Calculated properties

RbYbO2 (#166) was studied in r²SCAN shifted to the HSE06 gap, where its static refractive index n(0) equals 1.75, its clamped-ion dielectric permittivity ε(∞) equals 3.06, its real refractive index (589 nm) equals 1.77, its birefringence Δn at long wavelengths equals 0.066, its 589 nm birefringence equals 0.071 and its Abbe coefficient equals 62.
ScCo2SiB (#107) was studied in r2SCAN, where its Bader volume averaged over Sc sites equals 9.9 Å³, its Bader volume averaged over Co sites equals 12.3 Å³, its Bader volume averaged over Si sites equals 13.3 Å³ and its Bader volume averaged over B sites equals 10.3 Å³.
HfVBr6 (#162) was studied in r²SCAN+U+rVV10, where its m_e* equals 1.70 m0.
CsSmZnTe3 (Cmcm) was studied in r²SCAN+rVV10, where its K/G equals 1.63, its speed of sound (longitudinal) equals 2.69 km/s, its shear-wave speed c_s equals 1.56 km/s, its average acoustic velocity equals 1.73 km/s, its T_Debye equals 156 K and its minimum phonon thermal conductivity equals 0.29 W m-1 K-1.